Computed values

Task: estimate the r2SCAN+rVV10 result for the lanthanum thorium phosphide La₄ThP₅ [I4/m].
Answer: N(EF) with SOC 0.22 per eV per atom

Task: estimate the r2SCAN+rVV10 result for Sn₃P₂Se₆ [P-3].
Answer: N(EF) 0.011 per eV per atom

Task: estimate the r2SCAN result for the Sr-Ag-Sn compound Sr₃Ag₄Sn₄ [Immm].
Answer: Re(ε) at 633 nm -4.9 and imaginary dielectric function ε2(633 nm) 12

Q: What does r2SCAN+rVV10 give for Y8CP3Te4 [R-3m]?
A: The interband imaginary permittivity ε″ at 0.5 eV is 9.1, the interband imaginary permittivity ε″ at 0.75 eV is 3.0, the interband imaginary permittivity ε″ at 1 eV is 2.5, the interband imaginary permittivity ε″ at 1.25 eV is 2.1, the interband imaginary permittivity ε″ at 1.5 eV is 1.9 and the interband imaginary permittivity ε″ at 2 eV is 6.8.

Task: estimate the r2SCAN+U result for the thallium calcium plutonium chloride TlCa₂PuCl₈ [P2/m].
Answer: fully spin-polarised energy range at the top of the valence band 0.33 eV and opposite-spin conduction band edge above the CBM 1.66 eV

Q: What does r2SCAN give for the Pt-Al compound PtAl₃ [P2₁/m]?
A: The interband imaginary permittivity ε″ at 0.5 eV is 28, the interband imaginary permittivity ε″ at 0.75 eV is 35, the interband imaginary permittivity ε″ at 1 eV is 27, the interband imaginary permittivity ε″ at 1.25 eV is 30, the interband imaginary permittivity ε″ at 1.5 eV is 34 and the interband imaginary permittivity ε″ at 2 eV is 23.

Task: estimate the r2SCAN result for the hafnium niobium boride HfNbB₄ [Immm].
Answer: average net Bader charge per Hf atom 1.72 e, average net Bader charge per Nb atom 1.37 e and average net Bader charge per B atom -0.77 e

Task: estimate the r2SCAN+rVV10 result for NbKOCl₄ [C2].
Answer: electron effective mass m* 2.50 m0